Simulation summary

PBEsol predicts that the band of the Ti-O stretch of OH bonded to two Sr and Ti (mixed with the symmetric Sr-O stretch of OH bonded to two Sr and Ti; skeletal bend at OH bonded to two Sr and Ti; 3 modes per cell) on hydroxylated tetragonal SrTiO3(001), SrO-ended, with 3.3 OH that bridge two Sr and 3.3 lattice OH per nm² (1.2 nm² cell) (remark: such values missed their lab check in r2SCAN+rVV10; the real surface's full reconstruction is left out; less sure, as it couples to atoms that were held) has an intensity-weighted average harmonic wavenumber of 488 cm^-1.
rev-vdW-DF2 predicts that the band of the antisymmetric Ti-Cl stretch of Cl bonded to Rh and Ti (one mode per cell) at the reacting site before the step TiCl3* → TiCl2* + Cl* (earlier: TiCl4 dissociates at its bond to Cl) on bare Rh(111) (1.0 nm² cell) (remark: such values missed their lab check in r2SCAN+rVV10) has a harmonic vibrational frequency of 360 cm^-1.
r2SCAN+rVV10 gives the band of the Hf-O stretch of OH bonded to Hf (mixed with the bend of OH bonded to Hf; the 2nd highest in wavenumber of 3 such; one mode per cell) at the reacting site after the step O-HfCl(OH)2* + H2O → O-Hf(OH)3* + HCl (earlier: HfCl4 binds at O-H and loses Cl as HCl, then H2O replaces the grafted group's Cl with OH, releasing HCl (twice)) on α-cristobalite SiO2(101) with 4.9 single silanols per nm² (1.6 nm² cell) (remark: such values missed their lab check in r2SCAN+rVV10; the product may have lower forms) a harmonic vibrational frequency of 617 cm^-1.
rev-vdW-DF2 predicts that the band of the antisymmetric N-C stretch of CH3 bonded to N (one mode per cell) at the reacting site after the step SiMe3(NMe2) → SiMe3* + NMe2* on bare InP(110) (1.5 nm² cell) (remark: the product may have lower forms) has a harmonic vibrational frequency of 1165 cm^-1.